Simulation summary

When the reaction O-H* + MoOCl4 → O-MoOCl3* + HCl on a-Ta₂O₅ slab with 4.7 surface OH per nm² (lateral cell area: 1.27 nm²) is calculated with ωB97M-V//r²SCAN+rVV10 (remark: r2SCAN+rVV10 missed its lab check on barriers; a lower path may exist; a proton moves first, over the path's highest saddle; one patch of a glass that a learned potential made; the slab has a lower form), the transition-state energy of a proton's move on adsorption (relative to the separated reactants) is -1.19 eV.